Simulation summary

compound	case	theory	remark	core-level Al 2p binding-energy shift (relative to the perfect crystal) [eV]	initial-state part of the Al 2p shift (relative to the perfect crystal) [eV]	final-state (screening) part of the Al 2p shift (relative to the perfect crystal) [eV]
alpha-aluminum oxide	P_{O} center, charge +1, atom: Al with 5 O at 1.74 to 2.28 Å and 1 P at 2.20 Å, 2.2 Å from the defect	r²SCAN ΔSCF	such values missed their lab check, which had only other elements	0.12	0.35	-0.23